We ran r²SCAN+rVV10 on one Br atom on free-standing graphene with a divacancy whose 4 rim atoms are replaced by N (where it lands) and found that its distance from the sheet's mid-plane is 2.47 Å, its Bader charge of Br is -0.22 e, its magnetic moment in the PAW sphere of Br is 0.48 μB, its shortest distance from the guest Br to the sheet's N is 2.55 Å, its largest displacement of an atom of the sheet is 0.44 Å and its net spin moment is 1 μB.